Within B2GP-PLYP-D3(BJ)//ωB97X-D3(BJ), the gas-phase dissociation SiFClBrI → SiFClBr + I (remark: not checked against measurements) is found to have an energy required to break the bond at T = 0 K of 3.13 eV.
Within DFT-PBEsol, an adsorbed Rh atom on Al-terminated RhAl(111) (CsCl type) (ideal cut, lowest-energy termination) (remark: not checked against measurements; this ideal face wouldn't be stable in equilibrium) is found to have an E_f^eff at 300 °C (relative to stoichiometric bulk) of 0.32 eV.
Within r²SCAN-D4/SMD//B3LYP-D4, the aqueous cleavage of the Si-N bond of Si(NH2)3-N(SiH3)2 (a cluster model of silicon nitride) by water (helped by NH4⁺) (3 further explicit waters, etchant at 1 mol/L, associative path) (remark: this method missed its lab check) is found to have a Gibbs energy of the seventh transition state relative to the separated reactants (Si-N breaks, 25 °C) of 11.0 kJ/mol and a Gibbs free energy of the product complex relative to the separated reactants at 25 °C of -73.6 kJ mol⁻¹.
A Cl atom (in ClMoO2; bonded to Mo) of the adsorbed product of the step Ge-H* + MoO2Cl2 → Ge-MoO2Cl* + HCl on H-terminated Ge(100)-(2×1) (one H per dimer atom) (coverage 0.78 per nm²) was studied in HSE06 ΔSCF on r²SCAN+rVV10 geometries (remark: not checked against measurements; the product may have lower forms; less sure, as electrons probably drifted into a level that the hole pulls down), where its Cl 2p3/2 BE shift (reference: Cl attached to Mo in MoO2Cl2 vapor) equals -2.75 eV.
Within ωB97X-D3(BJ), gaseous SiH2(OiPr)⁺ (singlet, cation of: dihydrido(isopropoxo)silicon) is found to have a Si–H distance (center to ligand) of 1.470 angstrom, a R_Si–O of 1.552 angstrom, a H–Si–H angle of 122 degrees, a smallest H–Si–O bond angle of 115 degrees and a max. bond angle H-Si-O of 122 degrees.
Within DFT-PBEsol, wurtzite Al0.83Sc0.17N alloyed with Gd at 12.5% of the cation sites (stress-free, one quasi-random Al34Sc8Gd6N48 cell, single domain) (remark: the same calculation in r2SCAN+rVV10 missed its lab check) is found to have a d33 of 19.3 pm/V, a d31 of -7.6 pm/V, a d15 of -3.8 pm/V and a piezoelectric strain coefficient d33,f of a laterally clamped film, along c of 10.68 pm/V.
Within r²SCAN (VASP), Sn on P's site at the intrinsic stacking fault on (111) in GaP [F-43m] (charge -1) (remark: not checked against measurements; uncertain by about 0.005 eV from the potential step across the fault) is found to have a dopant segregation energy at the site closest to the fault plane, taken from the side of the polar fault with the lower dopant energy, negative values meaning segregation is favored of -0.042 eV.
Within r²SCAN-D4//ωB97X-D3(BJ), the electron-impact fragmentation of PHBr gas into the cation PH⁺ and the atomic anion Br⁻ (remark: not checked against measurements) is found to have a thermodynamic threshold (T = 0 K) of 9.89 eV.
the reaction Ti(CH3C(CH2)CH3)(CH3)Cl2* → Ti(CH3)Cl2* + CH3C(CH2)CH3* on Al-terminated γ-TiAl(110) was studied in rev-vdW-DF2 (remark: this method puts whole depositions too far uphill), where its reaction energy for separately adsorbed reactants and products equals 0.00 eV.
Within ωB97M-V//ωB97X-D3(BJ), the exchange reaction Si(CH3)4(g) + BH3(g) → SiH(CH3)3(g) + BH2CH3(g) is found to have an Eckart-barrier tunneling enhancement factor at the highest saddle point at 100 °C of 1, an Eckart-barrier tunneling enhancement factor at the highest saddle point at 200 °C of 1, an Eckart-barrier tunneling enhancement factor at the highest saddle point at 300 °C of 1 and an Eckart-barrier tunneling enhancement factor at the highest saddle point at 400 °C of 1.
Within B3LYP-D4/C-PCM with no outer waters, Pb(C3H4N2)(H2O)4²⁺ (aq) (roughly square pyramidal, singlet, ligand bound by 1 ring N, protonated at ring N; ligand, in any protonation state: pyrazole) is found to have a length of the bond between Pb and the ring N of the ligand of 2.492 angstrom, a shortest Pb–OH2 bond length of 2.515 angstrom and a maximum Pb–O(water) bond length of 2.800 angstrom.
Within transition-state theory on rev-vdW-DF2//r²SCAN+rVV10, the reaction [C5HF6O2]* + HfCp(NMe2)3 → NMe2* + [C5HF6O2]Hf(C5H5)(NMe2)2 (HfCp(NMe2)3 = (cyclopentadienyl)tris(dimethylamido)hafnium) at a full inhibitor layer of hexafluoroacetylacetone (enol) (bound by Hhfac + NH2* → C5HO2F6* + NH3; 1.7 per nm²) on amorphous Si3N4 with 4.3 NH2 and 4.3 NH per nm² (1.16 nm² cell, gas at 10 Pa) (remark: not checked against measurements; a higher saddle may lie on the way; its edge-sharing tetrahedra may be unusually reactive; one patch of a glass that a learned potential made; the slab has a lower form; with estimated vibrations) is found to have a log10(r_net / s⁻¹) per site at 150 °C, competing reactions neglected of -34.1, a log10(r_net / s⁻¹) per site at 250 °C, competing reactions neglected of -28.4 and a log10(r_net / s⁻¹) per site at 350 °C, competing reactions neglected of -24.5.
An In atom (bonded to 5 O at 2.07 to 2.17 Å) in amorphous InGaZnO_x (In/Ga/Zn molar ratio 3/2/1) (defect-free, quenched sample 2) was studied in LAK on r²SCAN geometries (remark: such values missed their lab check, which had only other elements; a learned potential made the glass), where its C_Q (e²qQ/h) of ¹¹⁵In equals 193 MHz.
the reaction CCHCHCHC* → CCHCHCC* + H* on Ir(211) was studied in rev-vdW-DF2 (remark: not checked against measurements), where its reaction energy for separately adsorbed reactants and products equals -0.01 eV.
Within RPBE on rescaled r²SCAN geometries, Cl trapped at a vacancy of Al in TiAl3 [I4/mmm] (the lowest of the inequivalent Al sites, Cl next to 4 Ti and 8 Al, including the vacancy's formation, Cl taken from HCl with release of H2, removed Al referred to the pure element) (remark: not checked against measurements) is found to have a solution energy without ZPE correction of 2.47 eV and a solution energy with zero-point vibrational energy (ZPVE) evaluated at the r2SCAN level of 2.46 eV.
The reaction H2(g) + C2H5* → H* + C2H6(g) (exchange with a surface group; the molecule's H atom bonds to the surface group's C atom, and the rest of the molecule stays on the surface) at a surface Ga atom on otherwise clean GaN(11-20) surface (a neighbouring N bears H, 1.14 nm² cell) was studied in transition-state theory on HSE06-D3(BJ)//r²SCAN+rVV10 (remark: not checked against measurements), where its log10 of the reaction rate per free site in s⁻¹ from the gas at 1 Torr and 700 °C equals -4.0, its log10 of the reaction rate per free site in s⁻¹ from the gas at 1 Torr and 900 °C equals -2.6 and its log10 of the reaction rate per free site in s⁻¹ from the gas at 1 Torr and 1100 °C equals -1.7.
The reaction Al(PMe3)* + PMe3(g) → Al(PMe3)2* at a top Al atom (originally bonded to 4 F and 2 O) on a-AlOF (in a rebuilt form of the surface, 1.39 nm² cell) was studied in r²SCAN+rVV10 (remark: not checked against measurements; a state may be metastable; one site of one small amorphous model), where its reaction energy ΔE for taking up the ligand equals 0.21 eV.
Within RPBE on rescaled r²SCAN geometries, a free-standing 1.19 nm thick (111) film of W [Im-3m] (13 atomic layers, 300 K, current along [10-1]) (remark: not checked against measurements) is found to have a ballistic conductance per unit width of 7.37 G₀/nm, a ballistic electrical conductance divided by cross-section area of 0.476 ×10¹⁵ S/m², a ratio of ballistic conductance per cross-sectional area to that of the bulk of 0.580 and a (σ/τ)/(σ/τ)_bulk at equal constant τ of 0.247.
A C atom (in C6H19HfN4; bonded to 3 H and C; one of 2 alike) of the adsorbed product of the step O-Hf(NEtMe)3* + N2H4 → O-Hf(NEtMe)2(NHNH2)* + HNEtMe (earlier: Hf(NEtMe)4 binds at O-H and loses NEtMe as HNEtMe) on OH-terminated α-cristobalite SiO2(101) bearing 4.9 single Si–OH groups per square nanometer (coverage 0.61 per nm²) was studied in HSE06 ΔSCF on r²SCAN+rVV10 geometries (remark: its lab check passed, but had no case like this; the product may have lower forms), where its C 1s XPS peak position on a binding-energy scale zeroed at the adsorbate-free surface's vacuum level and calibrated with one measured line equals 289.96 eV.
Within r²SCAN+rVV10, the etch step HBr(g) → Br (on 3 Y) + H (on 1 O) (HBr splitting its H-Br bond, starting over Y and O) on fluorinated bixbyite Y2O3(111) slab with a bridging F surface density of 3.1 nm⁻² (1.94 nm² cell) is found to have a zero-point term in the energy of reaction, referenced to the separated reactants of 0.15 eV.
Within optB88-vdW//rev-vdW-DF2, SiF3N(CH3)2* → N(CH3)2* + SiF3* on Si-terminated PtSi(011) (b < a < c) (remark: the same calculation in rev-vdW-DF2 missed its lab check) is found to have an activation energy from the adsorbed reactant of 0.33 eV and an energy of the activated complex relative to the reactant in the gas phase of -0.56 eV.
A C atom (bonded to 3 H and N; one of 2 alike) of intact adsorbed HNMe2 on amorphous Al2O3 with 7.2 F per nm² (coverage 0.90 per nm²) was studied in HSE06 ΔSCF on r²SCAN+rVV10 geometries (remark: not checked against measurements; one small patch, and a learned potential made the glass; the surface is metastable, as it has a lower form), where its core-level C 1s binding-energy shift (relative to C bonded to 3 H and N in gaseous HNMe2) equals 1.09 eV.
Within DFT-r2SCAN, N on C's site next to P on C's site in 4H-SiC [P63mc] (4H polytype, charge 0, Cs symmetry) is found to have a ⟨d(N–Si)⟩ (defect N, 2 neighbors, 96-site cell, 1 k-point) of 1.835 angstrom and a total spin magnetic moment of 0 Bohr magnetons.
Within scalar-relativistic r²SCAN, the boron–silicon neutral-atom pair in isolation (lowest electronic state found, spin-unrestricted) is found to have a total spin squared ⟨S²⟩ at an interatomic distance of 1.3 Å of 1.05, a total spin squared ⟨S²⟩ at an interatomic distance of 1.4 Å of 1.09, a total spin squared ⟨S²⟩ at an interatomic distance of 1.5 Å of 3.76 and a total spin squared ⟨S²⟩ at an interatomic distance of 1.6 Å of 3.76.